Within harmonic transition-state theory on RPBE//rev-vdW-DF2, CH$_3$CH(C)OH* → CH$_3$CHC* + OH* on Co(0001) is found to have a log10 of the forward rate constant in s⁻¹ (200 °C) of 5.0, a log10 of the forward rate constant in s⁻¹ (300 °C) of 6.4, a log10 of the forward rate constant in s⁻¹ (400 °C) of 7.5 and a log10 of the backward rate constant in s⁻¹ (300 °C, per site at unit coverages) of 2.3.

the bond scission of adsorbed Nb(CH$_2$)(CH$_3$) that gives Nb(CH$_3$)* and CH$_2$* on the Si-terminated (10-12) surface of NbSi$_2$ was studied in harmonic transition-state theory on r2SCAN+rVV10//rev-vdW-DF2 (remark: the same calculation in rev-vdW-DF2 missed its lab check on barriers), where its log10 of the forward rate constant in s⁻¹ (200 °C) equals 3.3, its log10 of the forward rate constant in s⁻¹ (300 °C) equals 4.9, its log10 of the forward rate constant in s⁻¹ (400 °C) equals 6.1 and its log10 of the backward rate constant in s⁻¹ (300 °C, per site at unit coverages) equals 4.5.

Within harmonic transition-state theory on r2SCAN+rVV10//rev-vdW-DF2, the splitting of an adsorbed O$_2$ molecule into 2 O adatoms on O-precovered Rh(211), initial O coverage 16.9 nm⁻² (lateral cell area: 1.07 nm²) (remark: the same calculation in rev-vdW-DF2 missed its lab check on clean surfaces' barriers; the surface itself rearranges; the energy of spin polarization is rev-vdW-DF2's; the layer rearranges into a higher form than its reference, and a lower one may exist; the layer has a lower arrangement that the search missed; may include a further rebuilding of the surface; the layer is metastable; the slab's lower magnetic state isn't used) is found to have a log10 of the forward rate constant in s⁻¹ (200 °C) of 7.0, a log10 of the forward rate constant in s⁻¹ (300 °C) of 8.1 and a log10 of the forward rate constant in s⁻¹ (400 °C) of 8.9.

the reaction Ru(cod)(CO)3* → Ru(cod)(CO)2* + CO* on Ru(0001) (cod: 1,5-cyclooctadiene) was studied in harmonic transition-state theory on optB88-vdW//rev-vdW-DF2 (remark: the same calculation in rev-vdW-DF2 missed its lab check on barriers; a ligand is bound by another atom than usual; the saddle is mainly another motion than the bond's breaking), where its log10 of the forward rate constant in s⁻¹ (200 °C) equals 13.0, its log10 of the forward rate constant in s⁻¹ (300 °C) equals 13.1 and its log10 of the forward rate constant in s⁻¹ (400 °C) equals 13.1.

Within harmonic transition-state theory on RPBE//rev-vdW-DF2, the reaction SiCl4* → SiCl3* + Cl* on Si-terminated tetragonal MoSi2(112) precovered with 7.3 N per nm² (1.24 nm² cell) (remark: the surface itself rearranges; the layer has a lower arrangement that the search missed; may include a further rebuilding of the surface; the reactant is unbound in this method, so this means little) is found to have a log10 of the forward rate constant in s⁻¹ (200 °C) of 1.2, a log10 of the forward rate constant in s⁻¹ (300 °C) of 3.2 and a log10 of the forward rate constant in s⁻¹ (400 °C) of 4.5.

the dissociation of adsorbed SiCl$_2$ into adsorbed SiCl and Cl on Cu(111) was studied in harmonic transition-state theory on optB88-vdW//rev-vdW-DF2 (remark: the same calculation in rev-vdW-DF2 missed its lab check on barriers), where its log10 of the forward rate constant in s⁻¹ (200 °C) equals 8.8, its log10 of the forward rate constant in s⁻¹ (300 °C) equals 9.5, its log10 of the forward rate constant in s⁻¹ (400 °C) equals 9.9, its log10 of the backward rate constant in s⁻¹ (300 °C, per site at unit coverages) equals 9.7 and its log10 of the reaction probability per collision from the gas (300 °C) equals 0.0.

H atom transfer from adsorbed CH$_3$CH$_2$CH$_2$CH$_3$ to the Si-terminated CoSi$_2$(111) surface, leaving CH$_3$CH$_2$CH$_2$CH$_2$* was studied in harmonic transition-state theory on r2SCAN+rVV10//rev-vdW-DF2 (remark: the same calculation in rev-vdW-DF2 missed its lab check on barriers), where its log10 of the forward rate constant in s⁻¹ (200 °C) equals 1.2, its log10 of the forward rate constant in s⁻¹ (300 °C) equals 3.0, its log10 of the forward rate constant in s⁻¹ (400 °C) equals 4.3, its log10 of the backward rate constant in s⁻¹ (300 °C, per site at unit coverages) equals 0.7 and its log10 of the reaction probability per collision from the gas (300 °C) equals -9.6.

Within harmonic transition-state theory on RPBE//rev-vdW-DF2, the reaction SiBr3CH3* → SiBr2CH3* + Br* on Si-terminated C49-TiSi2(021) (axes a < c < b) (remark: the reactant is unbound in this method, so this means little) is found to have a log10 of the forward rate constant in s⁻¹ (200 °C) of 3.6, a log10 of the forward rate constant in s⁻¹ (300 °C) of 5.1 and a log10 of the forward rate constant in s⁻¹ (400 °C) of 6.2.

Within harmonic transition-state theory on optB88-vdW//rev-vdW-DF2, the surface reaction CH$_2$C(O)CHCCH_ads → CH$_2$CCHCCH_ads + O_ads on IrAl(110), Al/Ir termination (remark: the same calculation in rev-vdW-DF2 missed its lab check on barriers) is found to have a log10 of the forward rate constant in s⁻¹ (200 °C) of -1.3, a log10 of the forward rate constant in s⁻¹ (300 °C) of 1.2, a log10 of the forward rate constant in s⁻¹ (400 °C) of 3.0 and a log10 of the backward rate constant in s⁻¹ (300 °C, per site at unit coverages) of 2.6.

Within harmonic transition-state theory on r2SCAN+rVV10//rev-vdW-DF2, Br atom transfer from adsorbed Al(CH$_3$)$_2$BrCl to the Al-terminated Al$_3$Ti(110) surface, leaving Al(CH$_3$)$_2$Cl* (remark: the same calculation in rev-vdW-DF2 missed its lab check on barriers) is found to have a log10 of the forward rate constant in s⁻¹ (200 °C) of 7.0, a log10 of the forward rate constant in s⁻¹ (300 °C) of 8.0 and a log10 of the forward rate constant in s⁻¹ (400 °C) of 8.7.

*C$_2$H$_2$ + *O → *CHC + *OH on Mo(110) was studied in harmonic transition-state theory on rev-vdW-DF2 (remark: this method missed its lab check on barriers), where its log10 of the forward rate constant in s⁻¹ (200 °C, per site at unit coverages) equals -4.1, its log10 of the forward rate constant in s⁻¹ (300 °C, per site at unit coverages) equals -1.1, its log10 of the forward rate constant in s⁻¹ (400 °C, per site at unit coverages) equals 1.1 and its log10 of the backward rate constant in s⁻¹ (300 °C, per site at unit coverages) equals 8.3.

Within harmonic transition-state theory on optB88-vdW//rev-vdW-DF2, the reaction chain-C6* → CCCCC* + C* on Ni/Si-terminated NiSi(111) (chain-C6: a chain of bare carbon atoms) (remark: the same calculation in rev-vdW-DF2 missed its lab check on barriers; the surface itself rearranges) is found to have a log10 of the forward rate constant in s⁻¹ (200 °C) of -3.7, a log10 of the forward rate constant in s⁻¹ (300 °C) of -0.4, a log10 of the forward rate constant in s⁻¹ (400 °C) of 1.8 and a log10 of the backward rate constant in s⁻¹ (300 °C, per site at unit coverages) of 0.2.

Within harmonic transition-state theory on rev-vdW-DF2, the surface reaction CH$_3$C_ads → CH$_3$_ads + C$_{ads}$ at the Si-terminated (110) surface of Mo$_5$Si$_3$ (remark: this method missed its lab check on barriers) is found to have a log10 of the forward rate constant in s⁻¹ (200 °C) of -10.5, a log10 of the forward rate constant in s⁻¹ (300 °C) of -6.4, a log10 of the forward rate constant in s⁻¹ (400 °C) of -3.5 and a log10 of the backward rate constant in s⁻¹ (300 °C, per site at unit coverages) of 1.0.

Within harmonic transition-state theory on RPBE//rev-vdW-DF2, the reaction SiF2* → SiF* + F* on Si-terminated Mo3Si(110) is found to have a log10 of the forward rate constant in s⁻¹ (200 °C) of 5.4, a log10 of the forward rate constant in s⁻¹ (300 °C) of 6.6, a log10 of the forward rate constant in s⁻¹ (400 °C) of 7.4, a log10 of the backward rate constant in s⁻¹ (300 °C, per site at unit coverages) of 7.8 and a log10 of the reaction probability per collision from the gas (300 °C) of 0.0.

the step AlCl2(ad) + [Co(tmeda)Cl2](ad) → AlCl3(ad) + [Co(tmeda)Cl](ad) at the Al/Co-terminated (110) face of CoAl (tmeda: tetramethylethylenediamine) was studied in harmonic transition-state theory on r2SCAN+rVV10//rev-vdW-DF2 (remark: the same calculation in rev-vdW-DF2 missed its lab check on barriers; the energy of spin polarization is rev-vdW-DF2's; a lower minimum lies just before the saddle; only an estimate, as no saddle converged; the slab's lower magnetic state isn't used), where its log10 of the forward rate constant in s⁻¹ (200 °C, per site at unit coverages) equals 12.5, its log10 of the forward rate constant in s⁻¹ (300 °C, per site at unit coverages) equals 12.4 and its log10 of the forward rate constant in s⁻¹ (400 °C, per site at unit coverages) equals 12.3.

the dissociation of adsorbed Mo(NH$_2$)I$_4$ into adsorbed Mo(NH)I$_4$ and H on Mo/N-terminated β-Mo$_2$N(001) was studied in harmonic transition-state theory on rev-vdW-DF2 (remark: this method missed its lab check on barriers), where its log10 of the forward rate constant in s⁻¹ (200 °C) equals 2.7, its log10 of the forward rate constant in s⁻¹ (300 °C) equals 4.6 and its log10 of the forward rate constant in s⁻¹ (400 °C) equals 6.0.

Within harmonic transition-state theory on r2SCAN+rVV10//rev-vdW-DF2, the reaction Ni(CH3NC(CH2)NCH3)(Me-amd)* → Ni(Me-amd)* + CH3NC(CH2)NCH3* on Si-terminated NiSi2(111) (Me-amd: N,N'-dimethylacetamidinate) (remark: the same calculation in rev-vdW-DF2 missed its lab check on barriers) is found to have a log10 of the forward rate constant in s⁻¹ (200 °C) of 10.7, a log10 of the forward rate constant in s⁻¹ (300 °C) of 11.0, a log10 of the forward rate constant in s⁻¹ (400 °C) of 11.2 and a log10 of the backward rate constant in s⁻¹ (300 °C, per site at unit coverages) of 2.6.

the reaction Hdmap* → dmap* + H* on Ni-terminated δ-Ni2Si(100) (axes b < a < c) (Hdmap: 1-dimethylamino-2-propanol, dmap: 1-dimethylamino-2-propoxide) was studied in harmonic transition-state theory on optB88-vdW//rev-vdW-DF2 (remark: the same calculation in rev-vdW-DF2 missed its lab check on barriers), where its log10 of the forward rate constant in s⁻¹ (200 °C) equals 4.8, its log10 of the forward rate constant in s⁻¹ (300 °C) equals 6.1, its log10 of the forward rate constant in s⁻¹ (400 °C) equals 7.1, its log10 of the backward rate constant in s⁻¹ (300 °C, per site at unit coverages) equals 2.0 and its log10 of the reaction probability per collision from the gas (300 °C) equals 0.0.

Within harmonic transition-state theory on optB88-vdW//rev-vdW-DF2, the reaction AlH2(acac)* → AlH(acac)* + H* on Ir(111) (acac: acetylacetonate) (remark: the same calculation in rev-vdW-DF2 missed its lab check on barriers; a bond is so stretched that an adsorbate may be little more than its pieces) is found to have a log10 of the forward rate constant in s⁻¹ (200 °C) of 12.8, a log10 of the forward rate constant in s⁻¹ (300 °C) of 12.9 and a log10 of the forward rate constant in s⁻¹ (400 °C) of 13.0.

Within harmonic transition-state theory on rev-vdW-DF2, the reaction CH3C* → CH3* + C* on Ni(111) (remark: this method missed its lab check on barriers) is found to have a log10 of the forward rate constant in s⁻¹ (200 °C) of -7.1, a log10 of the forward rate constant in s⁻¹ (300 °C) of -3.5, a log10 of the forward rate constant in s⁻¹ (400 °C) of -1.0 and a log10 of the backward rate constant in s⁻¹ (300 °C, per site at unit coverages) of 5.0.

Within harmonic transition-state theory on optB88-vdW//rev-vdW-DF2, the reaction Ta((CH3)3CN)N* → TaN* + (CH3)3CN* on N-terminated ε-TaN(10-11) (remark: the same calculation in rev-vdW-DF2 missed its lab check on barriers; no saddle, and the path may rise further) is found to have a log10 of the forward rate constant in s⁻¹ (200 °C) of -0.1, a log10 of the forward rate constant in s⁻¹ (300 °C) of 2.0, a log10 of the forward rate constant in s⁻¹ (400 °C) of 3.5 and a log10 of the backward rate constant in s⁻¹ (300 °C, per site at unit coverages) of -0.3.

Within harmonic transition-state theory on r2SCAN+rVV10//rev-vdW-DF2, the reaction CHCHC* → CHC* + CH* on Ru/Si-terminated CsCl-type RuSi(110) (remark: the same calculation in rev-vdW-DF2 missed its lab check on barriers) is found to have a log10 of the forward rate constant in s⁻¹ (200 °C) of -1.7, a log10 of the forward rate constant in s⁻¹ (300 °C) of 1.0, a log10 of the forward rate constant in s⁻¹ (400 °C) of 2.9 and a log10 of the backward rate constant in s⁻¹ (300 °C, per site at unit coverages) of 7.6.

Within harmonic transition-state theory on rev-vdW-DF2, Ti(NH)I$_2$* → Ti(HI)NI* on N/Ti-terminated TiN(100) (remark: this method missed its lab check on barriers) is found to have a log10 of the forward rate constant in s⁻¹ (200 °C) of -15.4, a log10 of the forward rate constant in s⁻¹ (300 °C) of -10.4, a log10 of the forward rate constant in s⁻¹ (400 °C) of -6.8 and a log10 of the backward rate constant in s⁻¹ (300 °C) of 10.9.

Within harmonic transition-state theory on rev-vdW-DF2, the reaction Rh(acac)3* → Rh(acac)2* + acac* on Si-terminated MnP-type RhSi(011) (axes b < a < c) (acac: acetylacetonate) (remark: this method missed its lab check on barriers; the path may rise further; only an estimate, as no saddle converged) is found to have a log10 of the forward rate constant in s⁻¹ (200 °C) of 7.5, a log10 of the forward rate constant in s⁻¹ (300 °C) of 8.7, a log10 of the forward rate constant in s⁻¹ (400 °C) of 9.5, a log10 of the backward rate constant in s⁻¹ (300 °C, per site at unit coverages) of -21.3 and a log10 of the reaction probability per collision from the gas (300 °C) of 0.0.